DFT results

| formula | case | method | remark | result |
|---|---|---|---|---|
| the reaction Me-amd* + HCOOH* → HMe-amd* + HCOO* on Ru(10-11) | HMe-amd: N,N'-dimethylacetamidine, Me-amd: N,N'-dimethylacetamidinate | harmonic transition-state theory on optB88-vdW//rev-vdW-DF2 | the same calculation in rev-vdW-DF2 missed its lab check on barriers | 200 °C forward rate constant per site at unit coverages, log10(k/s⁻¹) 7.8; 300 °C forward rate constant per site at unit coverages, log10(k/s⁻¹) 8.7; 400 °C forward rate constant per site at unit coverages, log10(k/s⁻¹) 9.3; log10 of the backward rate constant in site⁻¹ s⁻¹ at 300 °C and unit coverages 2.9 |
| reaction Rh(MeCp)(chd)* → Rh(chd)* + (MeCp)* on Rh(111) | chd: 1,3-cyclohexadiene | harmonic transition-state theory on r²SCAN+rVV10//rev-vdW-DF2 | the same calculation in rev-vdW-DF2 missed its lab check on barriers; the path may rise further; only an estimate, as no saddle converged; the slab's lower magnetic state isn't used | log10 of the forward rate constant in s⁻¹ at 200 °C 8.3; log10 of the forward rate constant in s⁻¹ at 300 °C 8.9; log10 of the forward rate constant in s⁻¹ at 400 °C 9.4; log10 of the backward rate constant in site⁻¹ s⁻¹ at 300 °C and unit coverages -10.3; log10 of the reactive sticking coefficient at 300 °C 0.0 |
| SiCl$_{4}$* → SiCl$_{3}$* + Cl* on Ir(111) | - | harmonic transition-state theory on RPBE//rev-vdW-DF2 | the saddle is mainly another motion than the bond's breaking; the reactant is unbound in this method, so this means little | log10 of the forward rate constant in s⁻¹ at 200 °C 0.9; log10 of the forward rate constant in s⁻¹ at 300 °C 2.9; log10 of the forward rate constant in s⁻¹ at 400 °C 4.3 |
| the reaction Mo(CH2CHCH2)Cp(CO)2* → Mo(cyclo[CCHCHCHCH])(CH2CHCH2)(CO)2* + H* on Mo(110) precovered with 2.9 CH2CHCH2 per nm² | 1.75 nm² cell | harmonic transition-state theory on RPBE//rev-vdW-DF2 | the layer rearranges into a higher form than its reference, and a lower one may exist; an adsorbed state may be short-lived; the search may have missed a lower arrangement of the layer; may be too fast, as any rise to the separated fragments isn't counted; the reactant is unbound in this method, so this means little | log10 of the forward rate constant in s⁻¹ at 200 °C 0.4; log10 of the forward rate constant in s⁻¹ at 300 °C 2.4; log10 of the forward rate constant in s⁻¹ at 400 °C 3.8 |